First-principles data

Q: What does harmonic transition-state theory on optB88-vdW//rev-vdW-DF2 give for the WO2Cl2 + Al → WO2Cl + AlCl reaction with all species adsorbed on W(110) (remark: the same calculation in rev-vdW-DF2 missed its lab check on barriers; a pose with a barely broken bond is lower; the barrier may be too low, as DFT didn't follow the whole path)?
A: The common logarithm of the rate constant of the forward reaction in s⁻¹ per site, at 200 °C and unit coverages is 10.4, the common logarithm of the rate constant of the forward reaction in s⁻¹ per site, at 300 °C and unit coverages is 10.9 and the common logarithm of the rate constant of the forward reaction in s⁻¹ per site, at 400 °C and unit coverages is 11.2.

Task: estimate the DFT (r2SCAN) result for a Ga atom (neighbours O at 1.83, 1.92, 1.92 and 2.12 Å; nearest metal In at 2.94 Å; 1.5 Å from the defect) at an O vacancy (charge +1; the missing O was bonded to 2 Ga and 1 Zn; nearest metals Ga at 1.5 Å, Ga at 1.6 Å, Zn at 3.0 Å, Zn at 3.1 Å and Zn at 3.5 Å) in amorphous 1:3:6 indium-gallium-zinc oxide (remark: not checked against measurements; a learned potential made the glass; this method's Ga and In couplings were 30 to 70% too small in two measured radicals; the isotropic part lacks core polarization; this form is never the stable one in HSE06).
Answer: A_iso(⁶⁹Ga) 639 MHz, principal value of A(⁶⁹Ga) with the smallest magnitude 611 MHz, principal ⁶⁹Ga HFCC (middle in magnitude) 614 MHz and ⁶⁹Ga hyperfine tensor eigenvalue of greatest magnitude 693 MHz

Task: estimate the r2SCAN+rVV10//rev-vdW-DF2 result for C2H4(a) → 2 CH2(a) over Ru(10-11) (remark: not checked against measurements).
Answer: surface reaction energy ΔE, each adsorbate in its own cell -0.40 eV

Q: What does scalar-relativistic Hartree-Fock give for an isolated Li⁰–Ru⁰ atom pair (lowest electronic state found, relative to the separated-atom limit) (remark: not checked against measurements)?
A: The interaction energy at a separation of 0.8 Å is 64.47 eV, the interaction energy at a separation of 0.9 Å is 40.50 eV, the interaction energy at a separation of 1 Å is 25.78 eV, the interaction energy at a separation of 1.1 Å is 16.88 eV, the interaction energy at a separation of 1.2 Å is 11.50 eV and the interaction energy at a separation of 1.3 Å is 7.866 eV.